Simulation summary

At the DFT (PBEsol) level, the (010) surface of Pd2Au3Sn2 (space group C2/m) (8.7 Å film) (remark: doubtful) shows a density of states N(E) averaged over approximately E_F ± 0.2 eV of 0.378 states/eV per atom.
At the PET-OMAD-S (machine-learned potential) level, the (110) surface of TaAu5 (space group P4/mmm) (4.1 Å film) shows a surface energy γ of 1.48 J/m^2.
At the DFT (r2SCAN) level, ordered MgS₀.₈Te₀.₂ (space group I4/m, No. 87) (remark: doubtful) shows a m_e* of 0.33 m₀.
At the hybrid DFT (HSE06) level, the (010) facet of calcium monoaluminate (CaAl₂O₄) (space group P2₁/m, No. 11) (9.4 Å thick) shows a calculated direct band gap of 5.348 eV.
According to hybrid DFT (HSE06), a neutral Ca vacancy (14-fold site) in Ca5Zn2Sb (space group Fmmm) (32-atom cell, from the pure elements) (remark: doubtful: it includes the strain energy of another functional's geometry) has a defect formation enthalpy ΔH_f of 0.73 eV.
According to DFT (r2SCAN), the Au₂BaS₄Sn(010) surface (space group I222, No. 23) (3.8 Å thick) has a surface energy γ of 0.20 J/m^2.
At the DFT (PBEsol) level, the IrRbTe₂(112̄0) surface (space group R3̄m, No. 166) (10.3 Å thick) shows a surface energy γ of 0.62 J/m^2.
According to hybrid DFT (HSE06), a neutral missing oxygen atom (next to 1 Hf and 2 Zn) in HfO₈SnZn₄ (space group P2/m, No. 10) (28 atoms per supercell) has a calculated largest spacing between adjacent energy levels near the Fermi level of 1.878 eV and a calculated energy separation between the highest filled and lowest empty states of 1.878 eV.
At the MGGAC level, the Au₂GeSb(100) surface (space group Pmmn, No. 59) (12.5 Å thick) shows a work function of 4.75 eV.
According to DFT (r2SCAN), BeCl₄Cu₂ (space group I4̄2m, No. 121) has a unit-cell parameter a of 5.377 Å and a c-axis length of 9.713 Å.
According to hybrid DFT (HSE06), neutral tin on the scandium site (12-fold site) in GeSc₆Sn₂ (space group P31m, No. 157) (vs. pure elements, 27 atoms/cell) (remark: doubtful: it includes the strain energy of another functional's geometry) has a defect formation enthalpy ΔH_f of 0.45 eV.
At the hybrid DFT (HSE06) level, selenium at the lead position in galena (lead monosulfide) (space group Fm3̄m, No. 225) (site fraction 1/16) (remark: doubtful: a hybrid seldom loses a moment, so this one has probably kept a false state from its start) shows a calculated largest spacing between adjacent energy levels near the Fermi level of 0.459 eV, a calculated energy separation between the highest filled and lowest empty states of 0.000 eV, a total spin magnetic moment of the cell of 0.000 μ_B and a largest on-site spin moment of 0.000 μ_B. As measured, undoped PbS (Fm-3m) has a band gap of 0.4 eV (bulk).
At the DFT (r2SCAN) level, Ge substituting for Si (6-fold site) in Sc3Si5 (space group P31m) (1 in 15) shows a density of states N(E) averaged over approximately E_F ± 0.4 eV of 0.357 states/eV per atom.
According to hybrid DFT (HSE06), the O₅TiW(010) surface (space group Cm, No. 8) (9.4 Å thick) has a calculated direct band gap of 3.046 eV.
At the HSE03 level, As₂Cr₃Hf₃P (space group P6̄, No. 174) shows an atomic volume of 14.9 Å³/atom.
At the DFT (LDA) level, a sheet of Sb2SeTe2 (space group C2/m) (2 layers) (remark: doubtful: the gap is so narrow that the bands may be inverted) shows a m_e* of 0.10 m₀.
According to rMS-RPBEl, an atomically thin sheet of CoSTe (space group P3m1, No. 156) (N = 4 layers) has a calculated E_g of 0.00 eV.
According to DFT (PBEsol), a (001) film of Cr3Co (about 8 Å thick ({110} on the underlying cubic axes), with Cu for the outermost Co) (remark: doubtful) has a work function of 4.92 eV.
According to hybrid DFT (HSE06), the RhSnY₂(010) surface (space group P2₁/m, No. 11) (7.7 Å thick) has a work function of 3.33 eV.
According to HISS, NbRh (space group P4/mmm, No. 123) has a density of states N(E) averaged over approximately E_F ± 0.4 eV of 0.663 states/eV per atom.
According to DFT (LDA), niobium at the zinc position in zinc-blende ZnSe (site fraction 1/16) has a total spin magnetic moment of the cell of 2.926 μ_B and a largest on-site spin moment of 2.167 μ_B.
At the DFT (r2SCAN) level, the GaSiZr₄(101) surface (space group P4/mcc, No. 124) (8.3 Å thick) shows a surface energy γ of 1.94 J/m^2.
At the HISS level, the Fe₂Ir(110) surface (space group C2/m, No. 12) (10.5 Å thick) shows a magnetic moment per atom of 2.50 μB per atom.
According to DFT (r2SCAN), a neutral missing oxygen atom in B₂CoGaO₆ (space group R3̄, No. 148) (vs. pure elements, 40 atoms/cell) has a defect formation enthalpy ΔH_f of 5.24 eV.